{"formula": "Ag8BrCl", "sg": "Amm2", "xc": "rev-vdW-DF2", "ρ [g/cm³]": 8.05, "E_hull (compound itself excluded from the hull) [meV atom⁻¹]": 48, "total density of states (TDOS) at EF [per eV per atom]": 0.20}
{"formula": "Ti2VMo2", "sg": "I4/mmm, tetragonal", "xc": "r2SCAN meta-GGA", "ρ [g/cm³]": 7.22, "cohesive energy Ec [eV per atom]": 5.09, "total density of states (TDOS) at EF [per eV per atom]": 1.193}
{"formula": "rosiaite (PbSb2O6)", "xc": "r2SCAN+rVV10", "ρ [g/cm³]": 6.95, "E_hull (compound itself excluded from the hull) [meV atom⁻¹]": -64, "cohesive energy Ec [eV per atom]": 4.47}
{"formula": "Fe2Zn", "sg": "Immm", "xc": "r2SCAN meta-GGA", "ρ [g/cm³]": 7.94, "E_hull (compound itself excluded from the hull) [meV atom⁻¹]": 61, "cohesive energy Ec [eV per atom]": 3.55, "total density of states (TDOS) at EF [per eV per atom]": 0.70}
{"formula": "ZrSb4O8", "sg": "P-4b2, tetragonal", "xc": "r2SCAN+rVV10", "ρ [g/cm³]": 5.32, "E_hull (compound itself excluded from the hull) [meV atom⁻¹]": 104, "cohesive energy Ec [eV per atom]": 4.96}
{"formula": "HgZn2SbI3", "sg": "Pmm2, orthorhombic", "xc": "r2SCAN+rVV10", "ρ [g/cm³]": 5.59, "E_hull (compound itself excluded from the hull) [meV atom⁻¹]": 90, "cohesive energy Ec [eV per atom]": 1.96}
{"formula": "Nb6SiSb", "sg": "Pm-3", "xc": "r2SCAN meta-GGA", "ρ [g/cm³]": 8.37, "E_hull (compound itself excluded from the hull) [meV atom⁻¹]": 66, "cohesive energy Ec [eV per atom]": 6.09, "total density of states (TDOS) at EF [per eV per atom]": 1.16}
{"formula": "MgAl2Se4", "sg": "R-3m", "xc": "r2SCAN+rVV10", "ρ [g/cm³]": 3.91, "E_hull (compound itself excluded from the hull) [meV atom⁻¹]": 21, "cohesive energy Ec [eV per atom]": 4.00}
{"formula": "FeNiSb6", "sg": "C2/m, monoclinic", "experiment": "Fe0.5Ni0.5Sb3 (alloy, skutterudite, Im-3): density 7.47 g/cm³ (298 K, X-ray density)", "xc": "r2SCAN meta-GGA", "ρ [g/cm³]": 7.45, "E_hull (compound itself excluded from the hull) [meV atom⁻¹]": -5, "cohesive energy Ec [eV per atom]": 3.15, "total density of states (TDOS) at EF [per eV per atom]": 0.00}
{"formula": "ordered RuSe0.5S1.5", "sg": "R-3, rhombohedral", "xc": "r2SCAN meta-GGA", "ρ [g/cm³]": 6.67, "E_hull (compound itself excluded from the hull) [meV atom⁻¹]": 45, "cohesive energy Ec [eV per atom]": 4.60}
{"formula": "CaAgVO4", "sg": "Pnma, orthorhombic", "xc": "r2SCAN meta-GGA", "ρ [g/cm³]": 4.50, "E_hull (compound itself excluded from the hull) [meV atom⁻¹]": -11, "cohesive energy Ec [eV per atom]": 5.41}
{"formula": "Th11Fe12C18", "sg": "I-43m, cubic", "xc": "r2SCAN meta-GGA", "ρ [g/cm³]": 9.81, "E_hull (compound itself excluded from the hull) [meV atom⁻¹]": 40, "cohesive energy Ec [eV per atom]": 6.55, "total density of states (TDOS) at EF [per eV per atom]": 0.39}